## NbWS2Se2, As substituting for Se (next to 2 Nb and 1 W) in a sheet, under +1.6% of biaxial strain in its plane, 25% As
GGA-PBEsol results
density of states within about 0.4 eV of the Fermi level: 0.535 states/eV per atom

## TaTi3Si4 (No. 47), neutral oxygen interstitial defect (O(i)), calculated in a cell of 32 atoms
GGA-PBEsol results
density of states within about 0.4 eV of the Fermi level: 0.568 states/eV per atom

## Si8Ge3C (No. 6)
GGA-PBEsol results
remark: doubtful
density of states within about 0.4 eV of the Fermi level: 0.289 states/eV per atom

## VZn3 (Pm-3m), Al substituting for Zn, 1 in 24
GGA-PBE results
density of states within about 0.4 eV of the Fermi level: 0.513 states/eV per atom